| Crystal | Theory | Remark | eWF [eV] |
|---|---|---|---|
| HfSiO4 covered by crystalline MoNi, with 2 interfacial O atoms per nm² | r2SCAN meta-GGA | a learned potential made the glass; this method failed its lab check | 4.485 |
| crystalline NbTiN2 on amorphous HfSiO4 with 7 O/nm² between them | r2SCAN meta-GGA | a learned potential made the glass; this method failed its lab check | 5.562 |
| HfO2 covered by crystalline W3Zr, with 4.5 interfacial O atoms per nm² | r2SCAN meta-GGA | a learned potential made the glass; this method failed its lab check | 3.873 |
| crystalline TaW on amorphous ZrO2 with 4.5 O/nm² between them | r2SCAN meta-GGA | a learned potential made the glass; this method failed its lab check | 3.985 |